An O atom (bonded to 2 In and 1 Ga at 1.85 to 2.22 Å) in a-InGaO (In:Ga = 1:2) (defect-free, quenched sample 2) was studied in LAK on r2SCAN geometries (remark: such values missed their lab check; a learned potential made the glass), where its nuclear quadrupole coupling constant C_Q of ¹⁷O equals 5.43 MHz. The reaction [C2H3O2]* + Hf(NMe2)4 → NMe2* + [C2H3O2]Hf(NMe2)3 (Hf(NMe2)4 = tetrakis(dimethylamido)hafnium) at a full inhibitor layer of acetic acid (bound by AcOH + OH* → C2H3O2* + H2O; 3.4 per nm²) on amorphous WO₃ with 4.1 × 10¹⁴ OH/cm² (model of W native oxide) (1.46 nm² cell) was studied in HSE06-D3(BJ)//r2SCAN+rVV10 (remark: not checked against measurements; from a constrained structure, not a true saddle; its electronic state is in doubt; may be too low, as electrons probably enter the slab's coarsely sampled conduction band; one patch of a glass that a learned potential made), where its E_TS relative to the separated reactants equals 0.29 eV and its barrier height measured from the adsorbed state equals 1.61 eV. Within HSE06 on r2SCAN geometries, interstitial H (charge 0; as H on metal; nearest metals Zn at 1.8 Å, Zn at 1.9 Å, In at 2.5 Å, Ga at 2.8 Å and Zn at 3.4 Å) in amorphous InGaZnO4 (cooled at 3 K/ps) (remark: not checked against measurements; a learned potential made the glass; the structure isn't a minimum in HSE06; this form is never the stable one in HSE06) is found to have an overall ESR hyperfine broadening from In, Ga and H nuclei (standard deviation σ) of 19.9 mT, a standard deviation of the full EPR spectrum due to In, Ga and H hyperfine splittings excluding the largest-contributing nucleus of 10.8 mT and an effective fraction of the ~170-atom cell over which the spin is delocalised (participation ratio) of 0.040. A substitutional Mn atom in fcc Ir was studied in PBEsol, where its on-site magnetic moment of the solute equals 2.3 Bohr magnetons and its ΔM_tot (defective minus pristine cell) equals 1.8 Bohr magnetons. H₂S on the bare (111) surface of bixbyite In₂O₃ (coverage 0.56 per nm², reacted: split into SH (on In) and H (on O), 1 S-H bond opened) was studied in ωB97M-V//r2SCAN+rVV10 (remark: not checked against measurements; other products may be lower), where its reactive chemisorption energy, gas-phase reference (negative = exothermic) equals -2.38 eV. Within r²SCAN, a single Na impurity atom in a bond-switched amorphous SiO₂ network at ordinary density (charge +1, mean over cells' lowest sites) (remark: this method missed its lab check; the glass is a bond-switching model) is found to have a nearest-neighbor distance of Na of 2.40 Å. Within HSE06-D3(BJ)//r2SCAN+rVV10, the reaction SiH2Cl* → SiH2* + Cl* (decomposition of an adsorbed fragment; the group's Cl moves to a surface Si atom that is three or more bonds from its site, and its Si atom bonds to a surface Si atom that is two bonds from its site) at the two atoms of one dimer (Si-SiH2Cl and Si-Cl) on otherwise clean 2×1-reconstructed Si(001) under an in-plane strain of +3.0% (2.51 nm² cell) (remark: not checked against measurements; a bare dimer is flat rather than buckled in some state; on this stretched face a flat dimer may be lower; the path was followed in a higher electronic state) is found to have a ΔE_rxn of -0.58 eV. The band of the symmetric N-H stretch of weakly hydrogen-bonded NH2 bonded to Al (one mode per cell) at the reacting site after the step N-H* + Hf(NMe2)4 → N-Hf(NMe2)3* + HNMe2 on (101̄0) surface of AlN with one NH₂ group bonded to each outermost aluminum and one hydrogen atom to each outermost nitrogen (0.9 nm² cell) was studied in PBEsol (remark: not checked against measurements; the product may have lower forms; rough, from few k-points), where its absolute IR intensity A per cell (E ∥ surface, both directions summed) equals 7.2 km/mol. Within ωB97M-V//ωB97X-D3(BJ), gaseous SnOF (name: fluorooxotin) is found to have an anion energy change on optimisation from the neutral molecule's geometry of -0.37 eV. Pca2_1 HfO₂:Zr (25% of cation sites) with the dopants placed in successive adjacent cation planes perpendicular to the polar phase's c axis (stress-free, Hf24Zr8O64 cell, lowest unconstrained path found for polarization reversal in 32 formula units) was studied in LDA (remark: not checked against measurements), where its ferroelectric switching barrier equals 58.0 meV per formula unit. As on N's site next to P on N's site in wurtzite GaN [P63mc] (charge +2, atom: As with 4 Ga at 2.31 to 2.52 Å and 1 P at 2.46 Å, part of the defect) was studied in r2SCAN ΔSCF (remark: such values missed their lab check; less sure, as charge may have moved towards the hole), where its As 3d BE shift referenced to the arsenic-on-gallium defect with charge +2 equals -3.10 eV and its As 3d XPS shift due to final-state effects (referenced to arsenic substituting for gallium in the +2 charge state) equals -0.25 eV. Within HSE06 on r2SCAN geometries, an O atom (bonded to 1 In and 2 Ga at 1.88 to 2.17 Å) in a-InGaO (In:Ga = 1:1) (defect-free, quenched sample 1) (remark: such values missed their lab check; a learned potential made the glass) is found to have a nuclear quadrupole coupling constant C_Q of ¹⁷O of 4.61 MHz. MoCl5 adsorbed on a full inhibitor layer of methanesulfonic acid (bound by MeSO3H + OH* → CH3SO3* + H2O; 3.6 per nm²) on amorphous Al2O3 with 7.2 OH per nm² (1.11 nm² cell) was studied in r2SCAN+rVV10 (remark: not checked against measurements; one patch of a glass that a learned potential made; the slab has a lower form), where its ΔE_ads for the molecularly adsorbed state (negative = stable) equals -1.15 eV. an isolated Ir adatom on O-covered W(110) (0.5 ML O in threefold hollows, 2×1 structure) was studied in r2SCAN+rVV10 (remark: this method missed its lab check on metal adatoms; one such structure, met by chance), where its E_ad from the free atom, after surface incorporation or rearrangement equals -6.805 eV. Within r2SCAN+rVV10, the reaction Si-H + HF → Si-F + H2 of one molecule with one Si-H bond in hydrogenated amorphous silicon carbonitride (a-SiCN:H, 39 at.% H, Si₃₆N₂₂C₂₈H₅₄ cell) (at one 1.47 Å bond picked as typical, with the attacked Si bonded to 1 H and 3 N, and the leaving H to 1 Si, at the transition state) (remark: the glass is a bond-switching model) is found to have a Bader charge on the attacked Si atom of 3.04 e, a Bader charge q(H) of the leaving atom of -0.50 e, a Bader charge on the F atom of the molecule of -0.77 e and an AIM charge on the hydrogen atom being transferred of 0.46 e. Sr:HfO₂ in the antipolar Pbca phase, 3.12 cation% Sr, with compensating V_O on 1.56% of O sites (stress-free, one quasi-random Hf31SrO63 cell) was studied in r²SCAN (remark: not checked against measurements), where its computed bandgap (counting any defect levels) equals 4.77 eV. Within optB88-vdW//rev-vdW-DF2, the step IrCl* + H* → Ir* + HCl* on the Al/Ir-terminated IrAl(110) surface (remark: this method puts whole depositions too far uphill) is found to have a surface reaction energy ΔE, each adsorbate in its own cell of 1.87 eV. the aqueous reaction Si(NH₂)₂(OH)-NHSiH₃ + HF + H₃PO₄ (Si–N cleavage, silicon nitride cluster model) (3 further explicit waters, etchant at 1 mol/L, its parts already together, associative path) was studied in ωB97M-V/SMD//B3LYP-D4 (remark: this method missed its lab check; the vibrations don't confirm a saddle; probably overstates the barrier, as another protonated group would leave first; ωB97M-V's Si-N barriers are far below those from measured etch rates), where its ΔG‡(25 °C, largest rise from reactants or any earlier minimum, incl. off-path) equals 69.5 kJ/mol and its log10 of the Eyring rate constant per bond (s⁻¹) at 25 °C and 1 M preassociated etchant equals 0.6. HgPt2Se3 [P-3m1] (r2SCAN structure) was studied in PBEsol, where its a-axis ρ₀λ figure of merit in the constant-mean-free-path approximation equals 58.4 ×10⁻¹⁶ Ω m², its ρ₀λ product along c (constant mean free path approximation) equals 117 ×10⁻¹⁶ Ω m² and its resistivity × mean free path (constant MFP, based on direction-averaged conductivity) equals 70.0 ×10⁻¹⁶ Ω m². Within HISS, interstitial N in β-Ga2O3 [C2/m] (net spin 1 μB at charge 0 and 0 μB at charge -1, in a metastable form at charge -1) (remark: the host also self-traps holes; such values missed their lab check) is found to have a vertical optical emission energy, defect to valence band, charge -1 before capture of 3.01 eV. rocksalt AlN co-doped with 2.08% Mg on the cation sublattice and 2.08% O on the anion sublattice (stress-free, one quasi-random Al47MgN47O cell) was studied in PBEsol (remark: not checked against measurements), where its a lattice parameter equals 4.050 Å. Within r2SCAN+rVV10, a surface O atom (bonded to 4 Hf; 2.8 Å below the adsorbate-free surface's top heavy atom) beside reacted acetic acid (split into C2H3O (on Hf and O) and OH (on Hf)) on clean monoclinic HfO₂(001) slab (coverage 0.95 per nm²) (remark: the surface is metastable, as it has a lower form; other products may be lower) is found to have a shortest O–Hf bond length of 2.08 Å and a largest bonded O–Hf distance of 2.46 Å. Within binary-encounter-Bethe (BEB) theory on Hartree-Fock orbitals with an ωB97M-V threshold, gaseous BEt2 (name: diethylboron) (remark: not checked against measurements) is found to have an electron collisional ionisation rate coefficient in a Maxwellian plasma with kT_e = 2 eV of 6.4e-16 m³/s, an electron collisional ionisation rate coefficient in a Maxwellian plasma with kT_e = 3 eV of 3.5e-15 m³/s, an electron collisional ionisation rate coefficient in a Maxwellian plasma with kT_e = 5 eV of 1.9e-14 m³/s and an electron collisional ionisation rate coefficient in a Maxwellian plasma with kT_e = 10 eV of 9.4e-14 m³/s. Within HSE06-D3(BJ)//r2SCAN+rVV10, the etch step (*N)2SiF2 + HF(g) + H2O(g) → (*N)SiF3 + *NH + H2O(g) (HF breaking the Si-N back bond, with H2O as the proton's relay; once the site has reacted with 1 HF) on amorphous Si₃N₄ surface bearing 4.3 fluorine atoms and 4.3 NH groups per square nanometer (at the Si that starts bonded to F at 1.58, F at 1.58, N at 1.72 and N at 1.74 Å, whose 1.72 Å bond breaks, 1.16 nm² cell) (remark: r2SCAN+rVV10 missed its lab check on barriers; its edge-sharing tetrahedra may be unusually reactive; one patch of a glass that a learned potential made; one site of one small amorphous model; the saddle covers only part of the step; the surface is metastable, as it has a lower form) is found to have a barrier height ΔE‡ above the adsorbed pre-reaction complex of 1.29 eV, a TS energy relative to isolated reactants of 0.19 eV and an E(TS) − E(adsorbed products) of 1.57 eV.